DFT results

Crystal, System, Method, Remark, Result, measured
zircon-type lutetium vanadate, "Na replacing vanadium (Na_V), substituted fraction x = 1/6", r²SCAN, doubtful, theoretical widest band gap in the vicinity of the Fermi level 1.439 eV, undoped LuVO4 (I41/amd): band gap = 3.8 eV (single crystal)
zinc blende titanium(IV) carbide, -, HSEsol, -, theoretical widest band gap in the vicinity of the Fermi level 1.100 eV; theoretical E_gap (HOMO-LUMO) 1.100 eV, -